Calculated properties

Crystal	Symmetry	Method	Remark	Magnetic moment [μB per atom]
MgMo6S8	R-3	DFT (PBE)	-	0.00
CrNbF6	#2	r2SCAN+rVV10	-	0.62
C3H6P2O3	#31	r2SCAN+D4	-	0.00
Rb2CoVS4	Fddd	r2SCAN+rVV10	the magnetic order is undecided	0.00
Mg2NiIrO6	#146	r2SCAN+U	-	0.10
Co4Ge2P7S3	#1	r2SCAN meta-GGA	-	0.00
W2Co21B6	#225	r2SCAN meta-GGA	the magnetic order is undecided	0.85
WCl2F3	Cm	r2SCAN+U+rVV10	-	0.00
NaCuS	#194	r2SCAN meta-GGA	-	0.00
Sm5MgBi3	P63/mcm	r2SCAN meta-GGA	4f moments left out	0.11
LiTaSiO5	#9	DFT (PBE)	-	0.00
CeRhAs	#62	r2SCAN meta-GGA	-	0.00
EuZr2NbN4	#194	r2SCAN meta-GGA	the magnetic order is undecided	0.88
W2Mn3B5	Cmcm	r2SCAN meta-GGA	-	0.77
LaPd3S4	#223	DFT (PBE)	-	0.00
Cs2AuI7	#139	r2SCAN+rVV10	-	0.00
Rb2CoPdCl6	#164	r2SCAN+U+rVV10	-	0.00
LaHfSbO6	#182	r2SCAN meta-GGA	-	0.00
Ga2TeS2	#109	HSEsol	-	0.00
Na2SrSe2	#164	r2SCAN+rVV10	-	0.00
Ra2MnPoO6	#225	r2SCAN+U	-	0.00
Na2CO3	Pmmn	DFT (PBE)	-	0.00
K4AlCr2F12	P42/mmc	r2SCAN+U	the magnetic order is undecided	0.37
Rh2Bi3Sb3	#148	DFT (PBE)	-	0.00